| Formula | Space group | Theory | Result |
|---|---|---|---|
| MgSc4CdAl2 | R-3m | LDA | elastic stiffness constant C33 186.7 GPa; elastic stiffness constant C44 39.90 GPa |
| Sn3SSeTe | P3m1, #156 | r2SCAN | elastic stiffness constant C33 31.52 GPa; elastic stiffness constant C44 22.21 GPa; Voigt-Reuss-Hill Poisson ratio ν_VRH 0.271; polycrystalline P-wave velocity 3.159 km s⁻¹; transverse elastic wave velocity in the polycrystal 1.771 km s⁻¹; elastic Debye temperature θ_D 192.4 K |